Calculated properties

r2SCAN molecular dynamics predicts that the recoil ejection of Si from the surface of Cl-terminated Si(100)-(2×1) (one Cl per dimer atom) (outward normal kick, Si site with 4 Si-Si bonds to the surface, 3.15 Å down from the uppermost atom, 1.18 nm² surface cell at 0 K) (remark: this method missed its lab check on differences between elements' cohesive energies; it passes close to another atom; from the kinematics of one elastic head-on hit from behind, so not a sputtering threshold) has a lowest helium-ion bombardment energy capable of producing the threshold recoil of 30.0 eV, a lowest neon-ion bombardment energy capable of producing the threshold recoil of 13.5 eV, a lowest argon-ion bombardment energy capable of producing the threshold recoil of 13.5 eV, a lowest krypton-ion bombardment energy capable of producing the threshold recoil of 17.4 eV, a lowest xenon-ion bombardment energy capable of producing the threshold recoil of 22.5 eV and an electron beam energy at the knock-on threshold of 147 keV.